Task: estimate the transition-state theory on optB88-vdW//r2SCAN+rVV10 result for the reaction C4H12NSi* → CH3* + C3H9NSi* at a full inhibitor layer of bis(dimethylamino)dimethylsilane (bound by SiMe2(NMe2)2 → SiC4H12N* + C2H6N*; 1.3 per nm²) on bare W(110) (1.48 nm² cell) (remark: r2SCAN+rVV10 missed its lab check on layers' densities and losses; the products may lie far above their lowest places; with estimated vibrations).
Answer: lg(k_rev/s⁻¹), T = 250 °C 10.5

Q: What does transition-state theory on r2SCAN+rVV10 give for the reaction [C3H3N2]* + Ru(tmm)(CO)3 → [C3H3N2]Ru(tmm)(CO)2* + CO (Ru(tmm)(CO)3 = tricarbonyl(trimethylenemethane)ruthenium) at a full inhibitor layer of imidazole (bound by imidazole → C3H3N2* + ½ H2; 4.4 per nm²) on bare Ru(0001) slab (1.57 nm² surface unit cell, gas-phase pressure of 10 Pa) (remark: not checked against measurements; a spectator ligand has slipped on or left its metal; an unconfirmed saddle; the top may be a constrained point on the way into the layer; with estimated vibrations)?
A: The log10(ν / s⁻¹) of the reaction out of the adsorbed state at 250 °C is 12.5 and the log10 of the surface reaction rate constant relative to the adsorbed state, k in s⁻¹, T = 250 °C is -1.4.

Q: What does transition-state theory on r2SCAN+rVV10 give for the reaction Mo(CO)6 → Mo(CO)5* + CO on chlorinated monoclinic HfO2(-111), with 2.3 terminal Cl and 6.9 bridging Cl per nm² (1.31 nm² cell, gas at 10 Pa) (remark: this method missed its lab check on sticking probabilities; includes the strain of a crowded layer)?
A: The log₁₀ of the net reaction rate per surface site (s⁻¹) at 150 °C, side reactions ignored is -11.6, the log₁₀ of the net reaction rate per surface site (s⁻¹) at 250 °C, side reactions ignored is -9.2, the log₁₀ of the net reaction rate per surface site (s⁻¹) at 350 °C, side reactions ignored is -7.5 and the log₁₀ of the net reaction rate per surface site (s⁻¹) at 450 °C, side reactions ignored is -6.2.

Task: estimate the r2SCAN+rVV10 result for H2 adsorbed on methylated amorphous SiO2 (a model of SiOCH), with 2.8 Si-CH3 and 1.4 OH per nm², carrying the product of O-H* + CoCp2 → O-Co(C5H5)* + CpH (lateral cell area: 1.45 nm²) (remark: one patch of a glass that a learned potential made; the precursor's own reaction is doubtful; the slab may have a lower form).
Answer: minimum H(molecule)–Co(surface) distance 1.57 Å, largest relative increase in intramolecular H–H bond length on adsorption 17 % and net QTAIM (Bader) charge of the adsorbed species -0.03 e

Q: What does transition-state theory on rev-vdW-DF2//r2SCAN+rVV10 give for the reaction Ru(tmm)(CO)3 → Ru(tmm)(CO)2* + CO* (Ru(tmm)(CO)3 = tricarbonyl(trimethylenemethane)ruthenium) at a full inhibitor layer of 1-octanethiol (bound by OctSH → C8H17S* + ½ H2; 5.6 per nm²), less one molecule per cell, on bare TiN(100) surface (1.78 nm² surface unit cell, gas-phase pressure of 10 Pa) (remark: not checked against measurements; a higher saddle may lie on the way; from a constrained structure, not a true saddle; its electronic state is in doubt; the product can fall back, so it assumes a further step that takes 1 s; the reference layer relaxed to a lower form; with estimated vibrations)?
A: The log₁₀ of the net reaction rate per surface site (s⁻¹) at 150 °C, side reactions ignored is -34.7, the log₁₀ of the net reaction rate per surface site (s⁻¹) at 250 °C, side reactions ignored is -30.7 and the log₁₀ of the net reaction rate per surface site (s⁻¹) at 350 °C, side reactions ignored is -27.9.

Task: estimate the optB88-vdW//r2SCAN+rVV10 result for the reaction C6H9* + H2 → BuCCH + H* at a full inhibitor layer of 1-hexyne (bound by BuCCH → C6H9* + ½ H2; 6.1 per nm²) on bare Cu(111) slab (lateral cell area: 1.48 nm²) (remark: r2SCAN+rVV10 missed its lab check on layers' densities and losses).
Answer: E(adsorbed products) − E(separated reactants) -0.10 eV, ΔE_rxn (separated reactants → separated products) 1.50 eV, overall energy change from isolated reactants to isolated products (with annealing of the surface) 1.28 eV and byproduct desorption energy, E_des 1.60 eV

Q: What does r2SCAN+rVV10 give for the reaction Mo(CO)2(NO)* + H2 → MoH(CO)2(NO)* + H* (with that H on an atom that held the fragment) on β-Si3N4(0001) with 6.0 OH and 6.0 NH per nm², carrying the product of O-H* + Mo(MeCp)(CO)2(NO) → O-Mo(CO)2(NO)* + MeCpH (lateral cell area: 1.50 nm²) (remark: the precursor's own reaction is doubtful; the slab has a lower form)?
A: The final-state (FS) bond length of the new H–N bond is 1.05 Å and the final-state (FS) bond length of the new Mo–H bond is 1.84 Å.

Q: What does r2SCAN+rVV10 give for H2 adsorbed on disordered RuO2 layer on Ru(0001), with 3.8 OH per nm² (a model of ruthenium's native oxide), carrying the product of O-H* + MoO2Br2 → O-MoO2Br* + HBr (1.57 nm² cell) (remark: one patch of a glass that a learned potential made)?
A: The μ_cell(after adsorption) − μ_cell(before adsorption), positive for the positive end outward is 0.02 e Å, the change in work function upon adsorption is -0.02 eV, the zero-point correction to the adsorption energy, ΔE_ZPE is 0.06 eV and the ΔS_ads^harm at 250 °C, 1 bar is -72 J/(mol K).